compound, symmetry, case, functional, remark, result
alpha-Al2O3, R-3c, "Cr on Al's site, net spin 3 μB at charge 0 and 4 μB at charge -1", DD-r2SCAN, "such barriers missed their lab check, and real ones can be far lower", Marcus capture barrier (electron capture at charge 0) 0.36 eV
zinc-blende GeSi, "F-43m, No. 216", "vacancy-Ga pair (V_{Si}–Ga_{Si}), alloy with ordered site occupancy, spin-only moment 1 μ_B at charge state 0, 0 μ_B at charge state -1", HISS, "the same atoms are lower as another defect; the spin is unsure; may be a broken-symmetry spin state; one vibration describes it poorly; such barriers missed their lab check, and real ones can be far lower", Marcus capture barrier (electron capture at charge 0) 0.58 eV
cubic indium oxide, -, "substitutional Be impurity at the In site, In site type: 6 × O at mean 2.19 Å, spin polarization 1 μB at q = 0 and 0 μB at q = -1", HSE, "the same atoms are lower as another defect; the carrier changes its orbital on the way; the host also self-traps holes; such barriers missed their lab check, and real ones can be far lower", Marcus capture barrier (hole capture at charge -1) 0.00 eV
diamond cubic silicon, "Fd-3m, No. 227", "Co at a substitutional site, total magnetic moment 1 μB for q = 0 and 2 μB for q = -1", r²SCAN, "may be a broken-symmetry spin state; other motions may carry the capture; the carrier changes its orbital on the way; such barriers missed their lab check, and real ones can be far lower", Marcus capture barrier (hole capture at charge -1) 0.47 eV
beta-silicon nitride, -, "Si on the N site, N site type: 3 × Si at mean 1.73 Å, spin polarization 0 μB at q = +1 and 1 μB at q = 0", r²SCAN, "one charge is never the lowest (negative U); other motions may carry the capture; such barriers missed their lab check, and real ones can be far lower", Marcus capture barrier (hole capture at charge 0) 0.52 eV
wurtzite gallium nitride, -, "substitutional Si impurity at the N site, spin-polarized, total moment 1 μB at charge state +2 and 2 μB at charge state +1, not the lowest-energy structure but a metastable one at charge state +1", HSE, "it has rearranged away from the named sites; one charge is never the lowest (negative U); the same atoms are lower as another defect; such barriers missed their lab check, and real ones can be far lower", Marcus capture barrier (electron capture at charge +2) 0.01 eV; classical capture barrier from the configuration-coordinate curves (hole capture at charge +1) 1.72 eV; Marcus capture barrier (hole capture at charge +1) 0.91 eV
4H-silicon carbide, -, "substitutional Nb impurity at the Si site, Si_k site, net magnetic moment 0 μB when the charge is +1 and 1 μB when it is 0", HISS, "such barriers missed their lab check, and real ones can be far lower", Marcus capture barrier (electron capture at charge +1) 0.64 eV; classical capture barrier from the configuration-coordinate curves (hole capture at charge 0) 2.30 eV; Marcus capture barrier (hole capture at charge 0) 2.27 eV
alpha-quartz SiO2, P3221, "Nb on Si's site, net spin 2 μB at charge -1 and 1 μB at charge -2", HSE, "a lower electronic state was found; one vibration describes it poorly; from an extrapolated curve; such barriers missed their lab check, and real ones can be far lower", Marcus capture barrier (electron capture at charge -1) 0.57 eV; Marcus capture barrier (hole capture at charge -2) 1.19 eV
baddeleyite-type hafnium oxide, -, "substitutional Re impurity at the Hf site, total magnetic moment 2 μB for q = -1 and 3 μB for q = -2", r²SCAN, "a lower electronic state was found; one charge is never the lowest (negative U); the spin is unsure; one vibration describes it poorly; from an extrapolated curve; such barriers missed their lab check, and real ones can be far lower", Marcus capture barrier (electron capture at charge -1) 0.47 eV
HfZrO4, Pc, "Co on Hf's site, net spin 4 μB at charge -1 and 3 μB at charge -2", DD-r2SCAN, "a real capture probably passes through an excited state; such barriers missed their lab check, and real ones can be far lower", Marcus capture barrier (electron capture at charge -1) 1.89 eV
monoclinic ZrO2, P21/c, "Os on Zr's site, net spin 1 μB at charge -1 and 0 μB at charge -2", r²SCAN, "the carrier changes its orbital on the way; the host also self-traps holes; such barriers missed their lab check, and real ones can be far lower", Marcus capture barrier (hole capture at charge -2) 1.93 eV
monoclinic IGZO (InGaZnO4), "P2/m, No. 10", "vacancy-Hf pair (V_{O}–Hf_{In}), cation-ordered, In site with 6 O neighbours (mean 2.19 Å) and O site with 3 In + 1 Zn neighbours (mean 2.12 Å), moment 1 μB in charge state +2 and 0 μB in charge state +1, metastable configuration at charge +2", DD-r2SCAN, "one charge is never the lowest (negative U); the pair isn't bound at some charges; one vibration describes it poorly; such barriers missed their lab check, and real ones can be far lower", Marcus capture barrier (electron capture at charge +2) 0.00 eV; classical capture barrier from the configuration-coordinate curves (hole capture at charge +1) 0.65 eV; Marcus capture barrier (hole capture at charge +1) 0.60 eV
zinc-blende gallium phosphide, -, "substitutional O impurity at the P site, total magnetic moment 0 μB for q = +1 and 1 μB for q = 0", r²SCAN, "this level is far from its measurements; such barriers missed their lab check, and real ones can be far lower", Marcus capture barrier (hole capture at charge 0) 0.40 eV
monoclinic gallium oxide, -, "oxygen divacancy (V_{O}–V_{O}), O sites: CN = 3 to Ga, d_avg = 1.91 Å, and CN = 3 to Ga, d_avg = 1.87 Å, M = 0 μB (q = +2), 1 μB (q = +1)", HISS, "one charge is never the lowest (negative U); the host also self-traps holes; from an extrapolated curve; such barriers missed their lab check, and real ones can be far lower", Marcus capture barrier (hole capture at charge +1) 1.54 eV
diamond-cubic germanium, -, "Au at a substitutional site, total magnetic moment 0 μB for q = +1 and 1 μB for q = 0", HSE, "the spin is unsure; such barriers missed their lab check, and real ones can be far lower", Marcus capture barrier (electron capture at charge +1) 2.14 eV; Marcus capture barrier (hole capture at charge 0) 0.00 eV
wurtzite AlN, P63mc, "Ge on N's site, net spin 2 μB at charge +1 and 1 μB at charge 0", DD-r2SCAN, "the carrier changes its orbital on the way; such barriers missed their lab check, and real ones can be far lower", Marcus capture barrier (hole capture at charge 0) 1.22 eV
zircon-type hafnium silicate, -, "Hf monovacancy, total magnetic moment 1 μB for q = -1 and 0 μB for q = -2", HSE, "one charge is never the lowest (negative U); the carrier changes its orbital on the way; such barriers missed their lab check, and real ones can be far lower", Marcus capture barrier (hole capture at charge -2) 0.01 eV
cubic diamond (carbon), -, "Os at a substitutional site, total magnetic moment 0 μB for q = 0 and 1 μB for q = -1", DD-r2SCAN, "such barriers missed their lab check, and real ones can be far lower", Marcus capture barrier (electron capture at charge 0) 0.00 eV